With r2SCAN + SOC, we obtain for trigonal BaPbTeO₆ (space group P312) a valence-band spin splitting Δv of 6 meV and a spin splitting ΔCB of 0.00 meV.
Calculations on orthorhombic cesium rubidium palladium sulfide CsRbPdS₂ (space group Imm2) with r2SCAN+rVV10 yield a formation energy relative to the convex hull of 10 meV/atom, a cohesive energy (E_coh) of 3.51 eV atom⁻¹ and a mass per unit volume of 4.72 g/cc.
With r²SCAN, we obtain for tetragonal Tl₂Ra₂Cu₂HgO₈ (space group I4mm) a magnetization M of 0.00 μ_B/atom.
With r²SCAN, we obtain for tetragonal intermetallic Mg₂TiZn₃ (space group P4/mmm) a σ_abs/V for a small spherical nanoparticle in water at λ = 400–700 nm of 12 μm²/μm³ and a σ_abs/V for a small spherical nanoparticle in water at λ = 700–1350 nm of 3.8 μm²/μm³.
Calculations on Ba5Co5O13F (space group Cc) with r2SCAN+U yield a mean atoms-in-molecules (AIM) charge on Ba of 1.62 e, a mean atoms-in-molecules (AIM) charge on Co of 1.65 e, a mean atoms-in-molecules (AIM) charge on O of -1.19 e and a mean atoms-in-molecules (AIM) charge on F of -0.87 e.
Calculations on monoclinic calcium thorium hafnium arsenide Ca₃Th₂HfAs₆ (space group C2/m) with r2SCAN+rVV10 yield a mean atoms-in-molecules (AIM) charge on Ca of 1.44 e, a mean atoms-in-molecules (AIM) charge on Th of 2.01 e, a mean atoms-in-molecules (AIM) charge on Hf of 1.91 e and a mean atoms-in-molecules (AIM) charge on As of -1.70 e.
With r2SCAN+U+rVV10 shifted to the HSE06 gap, we obtain for KLiCrCl6 (space group C2) a calculated absorption threshold measured from the band-gap energy of 0.06 eV, a threshold energy for direct absorption of 10 per micrometer of 1.35 eV, a 589 nm absorption coefficient due to k-conserving transitions of 17 per μm and an ideal solar cell efficiency η (thickness L = 0.5 μm, direct absorption) of 29.4 %.
With r²SCAN, we obtain for monoclinic Ag₃GeF₉ (space group C2/c) a magnetization M of 0.00 μ_B/atom.
Calculations on Y2RhIrSi2 (space group Pmc21) with r²SCAN yield a σ_abs/V for a small spherical nanoparticle in water at λ = 400–700 nm of 14 μm²/μm³ and a σ_abs/V for a small spherical nanoparticle in water at λ = 700–1350 nm of 6.1 μm²/μm³.
With r²SCAN, we obtain for monoclinic BaZrGe₂O₇ (space group C2) an electron effective mass m* of 0.52 mₑ.
Calculations on the Mössbauer hyperfine parameters of 99Ru in monoclinic potassium thallium ruthenium oxide K₃Tl₃RuO₈ (space group C2/m) with r²SCAN yield a Ru Mössbauer shift δ (w.r.t. Ru metal) of -0.08 mm/s, a quadrupolar coupling constant at the Ru nucleus of 0.48 mm/s, an electric field gradient (EFG) Vzz at ruthenium nuclei of 6.24 ×10²¹ V/m² and an asymmetry parameter of the electric field gradient at Ru of 0.77.
With r2SCAN+rVV10, we obtain for Tl3GaCr2Te6 (space group C2/m) a Ga magnetic moment of 0.04 μ_B and a Cr magnetic moment of 3.20 μ_B.